{"compound": "GeSnO3", "space_group": "Amm2", "method": "AM05", "atomic volume [Å³ per atom]": 13.8}